Calculated properties

Within DFT-HSE06, KNa8V3O3S9 (Cc) is found to have a density of 2.23 g/cm³ and an energy above competing phases of 6 meV/atom. HgZnSi2As4 (I-4) was studied in DFT-r2SCAN, where its density equals 5.69 g/cm³ and its cohesive energy equals 3.00 eV/atom. Within optB86b-vdW, 2H epsilon-GaSe is found to have a density of 4.96 g/cm³ and an energy above competing phases of -69 meV/atom. As measured, GaSe (phase not stated) has a density of 5.03 g/cm³ (298 K). Within r²SCAN+rVV10, MgCd2As2 (P-3m1) is found to have a density of 6.03 g/cm³, an energy above competing phases of 24 meV/atom and a cohesive energy of 2.46 eV/atom. FeCo6Pt3 (C2/m) was studied in DFT-r2SCAN, where its density equals 13.26 g/cm³, its energy above competing phases equals 89 meV/atom, its cohesive energy equals 5.09 eV/atom and its states at Fermi level equals 0.86 per eV per atom. Within r²SCAN+U, SrCu2O3 (Cmmm) is found to have a density of 5.50 g/cm³ and an energy above competing phases of 10 meV/atom. K3Na3Sc2In4O12 (C2/m) was studied in DFT-r2SCAN, where its density equals 4.87 g/cm³, its energy above competing phases equals 28 meV/atom and its cohesive energy equals 4.63 eV/atom. HgS (Pnma) was studied in r²SCAN+D4, where its density equals 7.76 g/cm³ and its energy above competing phases equals 73 meV/atom. Measurements on HgS (phase not stated) find a density of 8.1 g/cm³ (given as specific gravity). ReBr3 (R-3m) was studied in DFT-r2SCAN, where its density equals 5.48 g/cm³, its energy above competing phases equals -119 meV/atom and its cohesive energy equals 3.32 eV/atom. In experiments on ReBr3 (monoclinic), the density is 6.1 g/cm³ (298 K). In experiments on ReBr3 (phase not stated), the cohesive energy is 3.33 eV per atom (heats of formation). Pt2InBi (P-6m2) was studied in r²SCAN+rVV10, where its density equals 13.95 g/cm³, its energy above competing phases equals 14 meV/atom, its cohesive energy equals 4.80 eV/atom and its states at Fermi level equals 0.42 per eV per atom. Ho5CuBi3 (P6_3/mcm) was studied in DFT-r2SCAN, where its density equals 10.76 g/cm³, its energy above competing phases equals 54 meV/atom and its states at Fermi level equals 0.88 per eV per atom. Within DFT-r2SCAN, Hf3CN (R3m) is found to have a density of 13.01 g/cm³, an energy above competing phases of 19 meV/atom, a cohesive energy of 7.61 eV/atom and a states at Fermi level of 0.61 per eV per atom. KCuCrO4F (Pna2_1) was studied in DFT-r2SCAN, where its density equals 3.32 g/cm³, its energy above competing phases equals 7 meV/atom and its cohesive energy equals 4.41 eV/atom. WOs3 (P6_3/mmc) was studied in DFT-r2SCAN, where its density equals 21.68 g/cm³, its energy above competing phases equals -4 meV/atom, its cohesive energy equals 8.13 eV/atom and its states at Fermi level equals 0.79 per eV per atom. Within DFT-r2SCAN, HfTiSn2O6 (R3m) is found to have a density of 6.92 g/cm³, an energy above competing phases of 140 meV/atom and a cohesive energy of 6.02 eV/atom. MgHfO3 (R3c) was studied in DFT-r2SCAN, where its density equals 7.33 g/cm³, its energy above competing phases equals 32 meV/atom and its cohesive energy equals 6.76 eV/atom.